Computed values

YMg2Sn3 (space group Cmmm)
functional: r2SCAN
yttrium electric field gradient (V_zz): -1.10 ×10²¹ V/m²
Y-site field-gradient asymmetry parameter: 0.87
magnesium electric field gradient (V_zz): 0.22 ×10²¹ V/m²
Mg-site field-gradient asymmetry parameter: 0.63
magnitude of the Mg quadrupole coupling constant: 1.08 MHz
highest nuclear quadrupole resonance frequency of magnesium: 0.303 MHz

Zr2NiAu3Al2 (space group P3m1)
functional: r2SCAN
nickel electric field gradient (V_zz): 3.73 ×10²¹ V/m²
Ni-site field-gradient asymmetry parameter: 0.00
magnitude of the Ni quadrupole coupling constant: 14.6 MHz
highest nuclear quadrupole resonance frequency of nickel: 7.31 MHz

RuRh3Ga4 (space group P4/mmm)
functional: r2SCAN
gallium electric field gradient (V_zz): -1.11 ×10²¹ V/m²
Ga-site field-gradient asymmetry parameter: 0.88
magnitude of the Ga quadrupole coupling constant: 4.58 MHz
highest nuclear quadrupole resonance frequency of gallium: 2.57 MHz

Ta4Nb2W3 (space group P-3m1)
functional: r2SCAN
niobium electric field gradient (V_zz): -1.34 ×10²¹ V/m²
Nb-site field-gradient asymmetry parameter: 0.00
magnitude of the Nb quadrupole coupling constant: 10.4 MHz
highest nuclear quadrupole resonance frequency of niobium: 1.73 MHz

NiRh5In6 (space group P2/m)
functional: r2SCAN
nickel electric field gradient (V_zz): 0.49 ×10²¹ V/m²
Ni-site field-gradient asymmetry parameter: 0.13
magnitude of the Ni quadrupole coupling constant: 1.92 MHz
highest nuclear quadrupole resonance frequency of nickel: 0.964 MHz

MgAg3Al2 (space group P4/mmm)
functional: r2SCAN
magnesium electric field gradient (V_zz): 0.36 ×10²¹ V/m²
Mg-site field-gradient asymmetry parameter: 0.00
magnitude of the Mg quadrupole coupling constant: 1.73 MHz
highest nuclear quadrupole resonance frequency of magnesium: 0.518 MHz
aluminum electric field gradient (V_zz): -0.42 ×10²¹ V/m²
Al-site field-gradient asymmetry parameter: 0.00

Y3Pt8Ag (space group R3m)
functional: r2SCAN
silver electric field gradient (V_zz): -0.66 ×10²¹ V/m²
Ag-site field-gradient asymmetry parameter: 0.00

W2TeS3 (space group P-6m2)
functional: r2SCAN+rVV10
tellurium electric field gradient (V_zz): -12.9 ×10²¹ V/m²
Te-site field-gradient asymmetry parameter: 0.00

GdYb(PO4)2 (space group I-4m2)
functional: r2SCAN
gadolinium electric field gradient (V_zz): -5.08 ×10²¹ V/m²
Gd-site field-gradient asymmetry parameter: 0.00
magnitude of the Gd quadrupole coupling constant: 156 MHz
highest nuclear quadrupole resonance frequency of gadolinium: 77.9 MHz

KGeVTe3 (space group P2_1/m)
functional: r2SCAN+rVV10
potassium electric field gradient (V_zz): -1.08 ×10²¹ V/m²
K-site field-gradient asymmetry parameter: 0.16
magnitude of the K quadrupole coupling constant: 1.57 MHz
highest nuclear quadrupole resonance frequency of potassium: 0.791 MHz
germanium electric field gradient (V_zz): -7.28 ×10²¹ V/m²
Ge-site field-gradient asymmetry parameter: 0.14

Ti6Nb2Al (space group C2/m)
functional: r2SCAN
niobium electric field gradient (V_zz): 2.67 ×10²¹ V/m²
Nb-site field-gradient asymmetry parameter: 0.99
magnitude of the Nb quadrupole coupling constant: 20.6 MHz
highest nuclear quadrupole resonance frequency of niobium: 3.15 MHz
aluminum electric field gradient (V_zz): 0.47 ×10²¹ V/m²
Al-site field-gradient asymmetry parameter: 0.74

K4SnSb2F14 (space group P-1)
functional: r2SCAN
tin electric field gradient (V_zz): -1.39 ×10²¹ V/m²
Sn-site field-gradient asymmetry parameter: 0.53
antimony electric field gradient (V_zz): -33.8 ×10²¹ V/m²
Sb-site field-gradient asymmetry parameter: 0.34
magnitude of the Sb quadrupole coupling constant: 444 MHz
highest nuclear quadrupole resonance frequency of antimony: 130 MHz

MgV2Co3Sb3 (space group Cc)
functional: r2SCAN
magnesium electric field gradient (V_zz): -0.24 ×10²¹ V/m²
Mg-site field-gradient asymmetry parameter: 0.52
magnitude of the Mg quadrupole coupling constant: 1.13 MHz
highest nuclear quadrupole resonance frequency of magnesium: 0.324 MHz

Mn4Fe2P3 (space group Amm2)
functional: r2SCAN
iron electric field gradient (V_zz): -3.77 ×10²¹ V/m²
Fe-site field-gradient asymmetry parameter: 0.28

SrCu3Al5 (space group Cmcm)
functional: r2SCAN
strontium electric field gradient (V_zz): 0.78 ×10²¹ V/m²
Sr-site field-gradient asymmetry parameter: 0.25
magnitude of the Sr quadrupole coupling constant: 5.77 MHz
highest nuclear quadrupole resonance frequency of strontium: 0.957 MHz

ScNbFe2 (space group P4/mmm)
functional: r2SCAN
scandium electric field gradient (V_zz): -1.00 ×10²¹ V/m²
Sc-site field-gradient asymmetry parameter: 0.00
magnitude of the Sc quadrupole coupling constant: 5.30 MHz
highest nuclear quadrupole resonance frequency of scandium: 1.14 MHz
niobium electric field gradient (V_zz): 4.49 ×10²¹ V/m²
Nb-site field-gradient asymmetry parameter: 0.00

CaPd4CuGa2 (space group R-3m)
functional: r2SCAN
calcium electric field gradient (V_zz): -2.22 ×10²¹ V/m²
Ca-site field-gradient asymmetry parameter: 0.00
magnitude of the Ca quadrupole coupling constant: 2.19 MHz
highest nuclear quadrupole resonance frequency of calcium: 0.469 MHz
copper electric field gradient (V_zz): -1.23 ×10²¹ V/m²
Cu-site field-gradient asymmetry parameter: 0.00

SrScSi4N7 (space group P6_3mc)
functional: r2SCAN
strontium electric field gradient (V_zz): -0.082 ×10²¹ V/m²
Sr-site field-gradient asymmetry parameter: 0.00
magnitude of the Sr quadrupole coupling constant: 0.605 MHz
highest nuclear quadrupole resonance frequency of strontium: 0.101 MHz
scandium electric field gradient (V_zz): -0.22 ×10²¹ V/m²
Sc-site field-gradient asymmetry parameter: 0.00

Sr3LaMg8 (space group R3m)
functional: r2SCAN
lanthanum electric field gradient (V_zz): -0.90 ×10²¹ V/m²
La-site field-gradient asymmetry parameter: 0.00
magnitude of the La quadrupole coupling constant: 4.48 MHz
highest nuclear quadrupole resonance frequency of lanthanum: 0.961 MHz

Fe2NiRuP2 (space group Pmc2_1)
functional: r2SCAN
nickel electric field gradient (V_zz): 1.73 ×10²¹ V/m²
Ni-site field-gradient asymmetry parameter: 0.46
magnitude of the Ni quadrupole coupling constant: 6.77 MHz
highest nuclear quadrupole resonance frequency of nickel: 3.50 MHz
ruthenium electric field gradient (V_zz): 2.32 ×10²¹ V/m²
Ru-site field-gradient asymmetry parameter: 0.73

Sr2CuO3 (space group Immm)
functional: r2SCAN
strontium electric field gradient (V_zz): -1.61 ×10²¹ V/m²
Sr-site field-gradient asymmetry parameter: 0.34
magnitude of the Sr quadrupole coupling constant: 11.9 MHz
highest nuclear quadrupole resonance frequency of strontium: 1.96 MHz
copper electric field gradient (V_zz): -2.05 ×10²¹ V/m²
Cu-site field-gradient asymmetry parameter: 0.79

Ba3AgTa2O9 (space group C2/m)
functional: r2SCAN
silver electric field gradient (V_zz): 15.7 ×10²¹ V/m²
Ag-site field-gradient asymmetry parameter: 0.01
tantalum electric field gradient (V_zz): 6.32 ×10²¹ V/m²
Ta-site field-gradient asymmetry parameter: 0.61
magnitude of the Ta quadrupole coupling constant: 485 MHz
highest nuclear quadrupole resonance frequency of tantalum: 99.8 MHz

SrYAgSe3 (space group C2/m)
functional: r2SCAN+rVV10
silver electric field gradient (V_zz): -4.97 ×10²¹ V/m²
Ag-site field-gradient asymmetry parameter: 0.25
strontium electric field gradient (V_zz): 2.63 ×10²¹ V/m²
Sr-site field-gradient asymmetry parameter: 0.26
magnitude of the Sr quadrupole coupling constant: 19.4 MHz
highest nuclear quadrupole resonance frequency of strontium: 3.21 MHz

In(NH3)F3 (space group Aem2)
functional: r2SCAN+rVV10
indium electric field gradient (V_zz): -13.2 ×10²¹ V/m²
In-site field-gradient asymmetry parameter: 0.02
magnitude of the In quadrupole coupling constant: 246 MHz
highest nuclear quadrupole resonance frequency of indium: 41.0 MHz
nitrogen electric field gradient (V_zz): -3.83 ×10²¹ V/m²
N-site field-gradient asymmetry parameter: 0.14

Rb2Co3AcF12 (space group R-3)
functional: r2SCAN+U
rubidium electric field gradient (V_zz): -0.05 ×10²¹ V/m²
Rb-site field-gradient asymmetry parameter: 0.00
magnitude of the Rb quadrupole coupling constant: 0.149 MHz
highest nuclear quadrupole resonance frequency of rubidium: 0.075 MHz
cobalt electric field gradient (V_zz): 9.76 ×10²¹ V/m²
Co-site field-gradient asymmetry parameter: 0.57

WBr3Cl (space group P-1)
functional: r2SCAN+U+rVV10
tungsten electric field gradient (V_zz): 26.7 ×10²¹ V/m²
W-site field-gradient asymmetry parameter: 0.53
chlorine electric field gradient (V_zz): -14.0 ×10²¹ V/m²
Cl-site field-gradient asymmetry parameter: 0.56
magnitude of the Cl quadrupole coupling constant: 27.7 MHz
highest nuclear quadrupole resonance frequency of chlorine: 14.5 MHz

Sc4Cu2AgGa (space group R-3m)
functional: r2SCAN
copper electric field gradient (V_zz): 0.05 ×10²¹ V/m²
Cu-site field-gradient asymmetry parameter: 0.00
magnitude of the Cu quadrupole coupling constant: 0.245 MHz
highest nuclear quadrupole resonance frequency of copper: 0.123 MHz
silver electric field gradient (V_zz): -1.66 ×10²¹ V/m²
Ag-site field-gradient asymmetry parameter: 0.00

K2PtIn2O6 (space group C2/m)
functional: r2SCAN
potassium electric field gradient (V_zz): -4.18 ×10²¹ V/m²
K-site field-gradient asymmetry parameter: 0.03
magnitude of the K quadrupole coupling constant: 6.10 MHz
highest nuclear quadrupole resonance frequency of potassium: 3.05 MHz
indium electric field gradient (V_zz): 9.63 ×10²¹ V/m²
In-site field-gradient asymmetry parameter: 0.04

TmPt2Sn (space group P63/mmc)
functional: r2SCAN
tin electric field gradient (V_zz): 19.7 ×10²¹ V/m²
Sn-site field-gradient asymmetry parameter: 0.00

α-Cu2P2O7
functional: r2SCAN
copper electric field gradient (V_zz): -16.7 ×10²¹ V/m²
Cu-site field-gradient asymmetry parameter: 0.34
magnitude of the Cu quadrupole coupling constant: 89.0 MHz
highest nuclear quadrupole resonance frequency of copper: 45.3 MHz
phosphorus electric field gradient (V_zz): 5.73 ×10²¹ V/m²
P-site field-gradient asymmetry parameter: 0.36

BaZnP2 (space group I4/mmm)
functional: r2SCAN
barium electric field gradient (V_zz): -6.40 ×10²¹ V/m²
Ba-site field-gradient asymmetry parameter: 0.00
magnitude of the Ba quadrupole coupling constant: 36.5 MHz
highest nuclear quadrupole resonance frequency of barium: 18.3 MHz
zinc electric field gradient (V_zz): -0.85 ×10²¹ V/m²
Zn-site field-gradient asymmetry parameter: 0.00

Sc4AuZnGa2 (space group R-3m)
functional: r2SCAN
zinc electric field gradient (V_zz): -0.43 ×10²¹ V/m²
Zn-site field-gradient asymmetry parameter: 0.00
magnitude of the Zn quadrupole coupling constant: 1.27 MHz
highest nuclear quadrupole resonance frequency of zinc: 0.382 MHz
gallium electric field gradient (V_zz): -0.22 ×10²¹ V/m²
Ga-site field-gradient asymmetry parameter: 0.00